Simulation summary

* CoBiO$_3$ (Pnma, No. 62): r²SCAN+U and PBEsol+U (remark: has imaginary modes) electronic permittivity 12.8, refractive index 3.57, birefringence 0.542, reflectance below the gap 0.317, electronic polarisability 11.2 Å³ per formula unit, highest polar longitudinal frequency 568 cm-1
* Sr$_3$B$_2$S$_6$ (C2/c, No. 15): DFT (r2SCAN) electronic permittivity 4.19, ionic permittivity 4.82, refractive index 2.05, birefringence 0.186, reflectance below the gap 0.118, electronic polarisability 31.7 Å³ per formula unit
* SiSe$_2$O$_6$ (P2$_1$/c, No. 14): hybrid DFT (HSE06) electronic permittivity 3.15, refractive index 1.77, birefringence 0.108, reflectance below the gap 0.078, electronic polarisability 11.8 Å³ per formula unit
* Sr$_2$Si$_5$N$_8$ (Pmn2$_1$, No. 31): hybrid DFT (HSE06) electronic permittivity 4.14, refractive index 2.03, birefringence 0.016, reflectance below the gap 0.116, electronic polarisability 22.2 Å³ per formula unit